Calculated properties

Within PET-OMATPES (a learned potential), the Σ5(310) GB of Co with Si replacing Co at the compressed site and B and H interstitials at sites 1 and 3 respectively is found to have a mean segregation energy ΔE_seg per point defect of -1.05 eV, a GB energy of -1.13 J/m^2 and an excess volume per unit grain boundary area of 0.793 angstrom.
a Σ17(530) copper grain boundary with one sulfur atom in interstice 1 and another replacing the host atom at the spacious site was studied in PET-MAD (a learned potential), where its mean segregation energy ΔE_seg per point defect equals -0.576 eV and its excess volume per unit grain boundary area equals 1.06 angstrom.
Within PET-MAD (a learned potential), a Σ17(410) grain boundary in Cu with C in hole 1 and C in hole 2 and C in hole 3 and C for its roomy atom is found to have a mean segregation energy ΔE_seg per point defect of -0.909 eV, a GB energy of -1.25 J/m^2 and an excess volume per unit grain boundary area of 0.983 angstrom.
the Σ11(113) Cu GB co-doped with C at the large-volume substitutional site and O at interstitial position 1 was studied in r2SCAN (VASP, on a learned potential's structure, coarse mesh), where its mean segregation energy ΔE_seg per point defect equals -0.944 eV and its GB energy equals -2.50 J/m^2.
Within PET-MAD (a learned potential), a Cu Σ3(111) grain boundary with a vacancy at the loose site (9-fold supercell) is found to have a mean segregation energy ΔE_seg per point defect of -0.00582 eV, a GB energy of 0.406 J/m^2 and an excess volume per unit grain boundary area of 0.180 angstrom.
Within DFT-r2SCAN, a Σ3(111) twin boundary in W with F occupying interstitial position 1 is found to have a mean segregation energy ΔE_seg per point defect of -2.73 eV, a GB energy of 0.107 J/m^2, an excess volume per unit grain boundary area of 0.606 angstrom and a specific grain boundary resistance of 1.677 fΩ m².
a Σ5 twist (100) grain boundary in Mo with its roomy atom taken out, in a 2-fold cell was studied in PET-MAD (a learned potential), where its mean segregation energy ΔE_seg per point defect equals -0.324 eV, its GB energy equals 2.50 J/m^2 and its excess volume per unit grain boundary area equals 0.220 angstrom.
Within DFT-r2SCAN, a Σ11(332) grain boundary in W with B in hole 2 and O in hole 3 and Si for its roomy atom is found to have a mean segregation energy ΔE_seg per point defect of -2.07 eV, a GB energy of -1.65 J/m^2, an excess volume per unit grain boundary area of 1.21 angstrom and a specific grain boundary resistance of 1.473 fΩ m².
a Σ5(310) boundary in molybdenum with O occupying interstice 3, C replacing the loosely packed host atom and O replacing the tightly packed one was studied in PET-MAD (a learned potential), where its mean segregation energy ΔE_seg per point defect equals -2.12 eV and its excess volume per unit grain boundary area equals 1.63 angstrom.
Within PET-MAD (a learned potential), a Σ3(111) twin boundary in Ir with B occupying interstitial position 1 is found to have a mean segregation energy ΔE_seg per point defect of -0.679 eV, a GB energy of -1.63 J/m^2 and an excess volume per unit grain boundary area of 1.04 angstrom.
Within PET-MAD (a learned potential), the Rh Σ27(115) GB with interstitial F at site 1 and Cl substituting for Rh at the expanded site is found to have a mean segregation energy ΔE_seg per point defect of -2.04 eV, a GB energy of -2.21 J/m^2 and an excess volume per unit grain boundary area of 1.57 angstrom.
a (10-15) grain boundary in ruthenium with carbon filling interstices 1 and 2 and oxygen replacing the host atom at the crowded site was studied in r2SCAN (our DFT code, on a learned potential's structure, mesh ang: 32), where its mean segregation energy ΔE_seg per point defect equals -1.37 eV and its GB energy equals -0.0384 J/m^2.